Simulation summary

Within RPBE//r²SCAN+rVV10, a neutral Si atom on In's site in adsorbate-free InP(111)A in its (2×2) phase (surface cell area 1.80 nm²) (remark: r2SCAN+rVV10 missed its lab check; may include the trapping of the dopant's carrier) is found to have an energy change on moving the solute from the fifth atomic layer to the top atomic layer (negative if favourable) of -0.22 eV and an energy change on moving the solute from the fifth to the third atomic layer (negative if favourable) of -0.25 eV.